formula, system, functional, remark, "reaction energy referenced to isolated reactants, with the products fully separated [eV]"
a Si dangling bond (backed by two Si and one Ge) near the interface of SiO2 on Si0.75Ge0.25(110) strained to Si, "0.8 Å into the Si0.75Ge0.25 from interface 2, total charge 0, reaction: Si• + H2 → Si-H + H", HSE06 hybrid DFT, one path at one site in one model; this method missed its lab check, 1.22
"dangling bond on an N atom bonded to two Si, near Si3N4/polar-GaN interfaces", "2.4 Å into the amorphous Si3N4 from interface 2, the N face, (000-1), of GaN against Si3N4, total charge 0, reaction: N• + H2 → N-H + H", r2SCAN meta-GGA, one path at one site in one model; not checked against measurements, 0.57
a Si dangling bond (backed by two Si and one O) near the interface of HfO2/SiO2 on Si(001) (model 2), "0.5 Å into the Si from interface 4, the lower (001) face of Si against SiO2, total charge 0, reaction: Si• + H2 → Si-H + H", LC-ωPBE, one path at one site in one model; the same calculation in HSE06 missed its lab check, 0.78